DFT-LDA gives the neutral Cu interstitial in ordered In0.2Al0.8As0.8Sb0.2 (space group #160) (40-atom cell, μ_i = μ_i(pure element)) (remark: doubtful: it includes the strain energy of another functional's geometry) a defect formation energy of 1.46 eV.
GGA-PBEsol gives a neutral As vacancy (site 4 of 4) in Ga4Al3As7 (space group #5) (56-atom cell, μ_i = μ_i(pure element)) a defect formation energy of 3.51 eV.
r²SCAN gives a neutral Ni vacancy (next to 6 Sn and 3 Y) in YNiSn (space group #157) (27-atom cell, μ_i = μ_i(pure element)) a defect formation energy of 1.31 eV.
HSE gives a neutral Te vacancy in ordered HgS0.25Se0.25Te0.5 (space group #121) (32-atom cell, μ_i = μ_i(pure element)) (remark: doubtful: it includes the strain energy of another functional's geometry) a defect formation energy of 2.80 eV.
HSE predicts that a neutral Ba vacancy in Ba2Zn3In2 (space group C2/m) (28-atom cell, from the pure elements) (remark: doubtful: it includes the strain energy of another functional's geometry) has a defect formation energy of 2.39 eV.
mBEEF gives a neutral H interstitial in LuCr4Al8 (space group I4/mmm) (26-atom cell, from the pure elements) (remark: doubtful: it includes the strain energy of another functional's geometry) a defect formation energy of -0.21 eV.
r²SCAN predicts that a neutral W vacancy (8-fold site) in TaW2MoAs6 (space group #8) (30-atom cell, μ_i = μ_i(pure element)) has a defect formation energy of 2.12 eV.
GGA-PBEsol predicts that a neutral Y vacancy (next to 1 Ag, 12 Ni and 3 Y) in Y3Ni8Ag (space group #8) (36-atom cell, μ_i = μ_i(pure element)) (remark: doubtful: it relaxed to a cell whose proportions differ from the given one's by over 8%) has a defect formation energy of 2.52 eV.
SevenNet-0 (machine-learned potential) predicts that the neutral Li interstitial in Ca4Bi6O13 (space group #38) (46-atom cell, μ_i = μ_i(pure element)) has a defect formation energy of -1.25 eV.
SevenNet-l3i5 (machine-learned potential) gives a neutral S vacancy (site 5 of 5) in W3VS5Se3 (space group #156) (36-atom cell, μ_i = μ_i(pure element)) (remark: doubtful: it includes the strain energy of another functional's geometry) a defect formation energy of 2.72 eV.
r2SCAN+SOC predicts that a neutral Si vacancy (next to 4 Si and 8 Ti) in ZrTi3V2Si6 (space group Pm) (24-atom cell, from the pure elements) (remark: doubtful: it includes the strain energy of another functional's geometry) has a defect formation energy of 1.74 eV.
SevenNet-0 (machine-learned potential) gives a neutral Zn interstitial in La2Zn4Ga3Sn (space group #115) (30-atom cell, μ_i = μ_i(pure element)) (remark: doubtful) a defect formation energy of 1.02 eV.
GGA-PBEsol predicts that a neutral Cu vacancy (site 3 of 3) in MgCu9Sn2 (space group #12) (36-atom cell, μ_i = μ_i(pure element)) has a defect formation energy of 0.97 eV.
r²SCAN predicts that a neutral Al vacancy in Pt2Al (space group #139) (Al-rich environment, 27 atoms per supercell) (remark: doubtful) has a defect formation energy of 2.70 eV.
MACE-MPA-0 (machine-learned potential) gives a neutral Ti-on-Mn antisite in Ti3MnRh2 (space group P4/mmm) (24-atom cell, from the pure elements) a defect formation energy of 1.13 eV.
MACE-MPA-0 (machine-learned potential) gives a neutral O interstitial in ordered HfGe0.5Si0.5O4 (space group #65) (24-atom cell, μ_i = μ_i(pure element)) a defect formation energy of 1.43 eV.
HSE predicts that the neutral C interstitial in Mg5Rh6Sn (space group #12) (36-atom cell, μ_i = μ_i(pure element)) (remark: doubtful: it includes the strain energy of another functional's geometry) has a defect formation energy of 2.00 eV.
MACE-MPA-0 (machine-learned potential) gives a neutral Rh vacancy (8-fold site) in MnRh3Zn4 (space group #123) (32-atom cell, μ_i = μ_i(pure element)) a defect formation energy of 0.82 eV.
PET-OMat-S (machine-learned potential) gives neutral antisite Cu on the Rh sublattice in Rh4Cu5 (space group #139) (Rh-rich environment, 27 atoms per supercell) a defect formation energy of -0.18 eV.
r2SCAN+SOC predicts that neutral antisite Pd on the Ga sublattice in Pd4Cu3Ga (space group #139) (32-atom cell, μ_i = μ_i(pure element)) (remark: doubtful: it includes the strain energy of another functional's geometry) has a defect formation energy of 1.97 eV.
DFT-LDA gives a neutral Zr vacancy in Hf2Zr2NbS10 (space group #164) (45-atom cell, μ_i = μ_i(pure element)) (remark: doubtful: it includes the strain energy of another functional's geometry) a defect formation energy of 7.44 eV.
HSE gives a neutral Rh-on-V antisite in ZrVRh6 (space group P4/mmm) (32-atom cell, from the pure elements) (remark: doubtful: it includes the strain energy of another functional's geometry) a defect formation energy of 2.67 eV.
r2SCAN+D3(BJ) predicts that a neutral Pt vacancy (next to 9 Pt and 3 Ru) in Ru3RhPt2 (space group #156) (54-atom cell, μ_i = μ_i(pure element)) has a defect formation energy of 1.11 eV.
HSE predicts that a neutral S vacancy in Zr5Sn3S (space group #193) (36-atom cell, μ_i = μ_i(pure element)) (remark: doubtful: it includes the strain energy of another functional's geometry) has a defect formation energy of 2.92 eV.
MACE-MPA-0 (machine-learned potential) gives neutral antisite Te on the Hg sublattice (next to 2 S and 2 Te) in ordered Hg0.5Zn0.5S0.25Te0.75 (space group #8) (32-atom cell, μ_i = μ_i(pure element)) a defect formation energy of 1.15 eV.
HSE gives a neutral Zr vacancy in tetragonal ZrOS (24-atom cell, μ_i = μ_i(pure element)) (remark: doubtful: it includes the strain energy of another functional's geometry) a defect formation energy of 12.23 eV.
DFT-LDA gives a neutral Mg vacancy in MgIn2VO6 (space group #146) (40-atom cell, μ_i = μ_i(pure element)) (remark: doubtful: it includes the strain energy of another functional's geometry) a defect formation energy of 4.82 eV.
MACE-MPA-0 (machine-learned potential) gives neutral antisite La on the Al sublattice in LaZnAl2Si (space group #107) (25-atom cell, μ_i = μ_i(pure element)) a defect formation energy of 1.58 eV.
PET-OMAD-S (machine-learned potential) gives a neutral Ta vacancy (site 2 of 2) in Ta4WMo5 (space group P4/mmm) (40-atom cell, from the pure elements) a defect formation energy of 4.80 eV.
HSE predicts that a neutral As vacancy (next to 4 In) in ordered In0.875Al0.125P0.5As0.5 (space group #35) (32-atom cell, μ_i = μ_i(pure element)) (remark: doubtful: it includes the strain energy of another functional's geometry) has a defect formation energy of 3.01 eV.
r²SCAN predicts that neutral antisite In on the Au sublattice (next to 4 Ag and 4 In) in Au3Ag2In4 (space group #156) (36-atom cell, μ_i = μ_i(pure element)) has a defect formation energy of 0.44 eV.
r²SCAN gives a neutral Ge vacancy (site 8 of 8) in ordered Sn0.375Si0.125Ge0.5 (space group #8) (48-atom cell, μ_i = μ_i(pure element)) (remark: doubtful: a label or description may not fit the structure that was computed) a defect formation energy of 2.02 eV.